Calculations on the point defect Vac_S (q = 0) (site 3 of 8) in Mo2 S8 Sn1 W1 (P3m1) (36-atom cell, μ_i = μ_i(pure element)) with rVV10 (remark: doubtful: a reported test of magnetic order or of stability may not show what is said of it) yield an E_f of -1.18 eV.
With r2SCAN, we obtain for the (11-20) surface plane of Cu2 Ni1 Pd1 (R-3m) (3.9 Å thick film) a net spin moment of 0.18 μB per atom.
With PBEsol, we obtain for VRu2Zn (P4/mmm) a C33 of 292.1 GPa, a C44 of 96.39 GPa and a Hill-averaged Poisson ratio of 0.332.
With PET-OMAD-S (machine-learned potential), we obtain for Cu2 Ge1 Y2 (C2/m) a V/N of 18.9 Å³ per atom.
Calculations on Al1 Ca1 Si1 Zn2 (I-4m2) with rev-vdW-DF2 yield an electronic DOS in a window of about ±0.2 eV centered on the Fermi energy of 0.186 states/eV per atom.
With PET-OMat-S (machine-learned potential), we obtain for B4 Co5 Ni7 (P1) an elastic Debye temperature θ_D of 478.0 K.
In the lab, Pb1 S2 Sn1 (Pnma) shows an optical gap of 1.05 eV. Calculations on Pb1 S2 Sn1 (R-3m) with HSE06 yield a theoretical largest spacing between adjacent energy levels near the Fermi level of 0.204 eV and a theoretical energy gap between occupied and unoccupied states of 0.204 eV.
With HSE06, we obtain for Co1 Ni2 Pt1 Si2 (P4mm) an electronic DOS in a window of about ±0.4 eV centered on the Fermi energy of 0.384 states/eV per atom.